DFT results

## Zr2SiAs3 [P-4m2, No. 115]
r2SCAN meta-GGA results
ε_1 at 633 nm: 9.4
optical dielectric constant (imaginary part, 633 nm): 19

## Ti5TaRu4 [P4/mmm, No. 123]
r2SCAN meta-GGA results
ε_1 at 633 nm: 17
optical dielectric constant (imaginary part, 633 nm): 33

## MgZr3Pd12 [P4/mmm]
r2SCAN meta-GGA results
ε_1 at 633 nm: 24
optical dielectric constant (imaginary part, 633 nm): 42

## CuMg6CoO8 [P4/mmm, No. 123]
r2SCAN+U results
ε_1 at 633 nm: 1.4
optical dielectric constant (imaginary part, 633 nm): 1.3

## Pd6Al [R-3m, No. 166]
r2SCAN meta-GGA results
ε_1 at 633 nm: -9.6
optical dielectric constant (imaginary part, 633 nm): 18

## BaCaInN [Cmcm]
r2SCAN+rVV10 results
ε_1 at 633 nm: 11
optical dielectric constant (imaginary part, 633 nm): 8.8

## Sc3Au11 [Immm]
r2SCAN meta-GGA results
ε_1 at 633 nm: -5.4
optical dielectric constant (imaginary part, 633 nm): 13

## SrMnGa2Ge [P4/mmm, No. 123]
r2SCAN meta-GGA results
ε_1 at 633 nm: 5.4
optical dielectric constant (imaginary part, 633 nm): 21

## Y6SnAs3S2 [C2/m]
r2SCAN meta-GGA results
ε_1 at 633 nm: 5.3
optical dielectric constant (imaginary part, 633 nm): 6.7

## Mg3Zn2As4 [C2/m, No. 12]
r2SCAN meta-GGA results
ε_1 at 633 nm: 14
optical dielectric constant (imaginary part, 633 nm): 4.2

## Cu6Zn2Ge [P-1]
r2SCAN meta-GGA results
ε_1 at 633 nm: -17
optical dielectric constant (imaginary part, 633 nm): 12

## Zr2TiZnC [P4/mmm, No. 123]
r2SCAN meta-GGA results
ε_1 at 633 nm: 7.4
optical dielectric constant (imaginary part, 633 nm): 19

## PdPt5P [P4/mmm, No. 123]
r2SCAN meta-GGA results
ε_1 at 633 nm: -7.1
optical dielectric constant (imaginary part, 633 nm): 20

## ErOsB2 [Pnma, No. 62]
r2SCAN meta-GGA results
ε_1 at 633 nm: 9.2
optical dielectric constant (imaginary part, 633 nm): 20

## MgAg3Au2 [Cmmm, No. 65]
r2SCAN meta-GGA results
ε_1 at 633 nm: -16
optical dielectric constant (imaginary part, 633 nm): 4.9

## Y2Co3Ge [P63/mmc, No. 194]
r2SCAN meta-GGA results
ε_1 at 633 nm: -0.83
optical dielectric constant (imaginary part, 633 nm): 24